| compound | symmetry | case | theory | remark | result |
|---|---|---|---|---|---|
| cesium strontium iodide (CsSrI3) | No. 63 | - | r²SCAN | - | volume 48.5 Å³/atom |
| Ni4LaB | No. 191 | - | r²SCAN | - | shear modulus 71 GPa; Young's modulus 186 GPa |
| calcium magnesium nitride (CaMg2N2) | No. 164 | - | HSE | - | net moment 0.00 μB/atom |
| ZnHfN2 | Pna21 | (210) surface | r²SCAN | perhaps lowered by a distortion | surface energy 1.77 J/m2 |
| Ga5CuO8 | No. 216 | (100) surface | r²SCAN | - | work function 3.76 eV |
| MgCdZn2S4 | I-42m | neutral Zn vacancy | r²SCAN | - | change of the net moment by a vacancy 0.00 μB |
| ScAsTe3 | P21/m | - | r2SCAN+rVV10 | - | density 5.55 g/cm³; energy above competing phases 18 meV/atom; cohesive energy 3.66 eV/atom |
| UBi6O12 | No. 148 | - | HSE06 with spin-orbit coupling where it matters, over all directions | - | mean electron mass 33.12 m_e |
| Ga3Fe2 | No. 164 | (10-10) surface | r²SCAN | - | surface energy 1.45 J/m2 |
| MnMg4O5 | No. 71 | (105) surface | r²SCAN | - | surface energy 1.00 J/m2 |
| In2ZnGeN4 | No. 121 | - | G0W0 with spin-orbit coupling | - | theoretical band gap 1.52 eV |
| BaPd2Au3 | P6/mmm | (21-30) surface | r²SCAN | - | surface energy 1.07 J/m2 |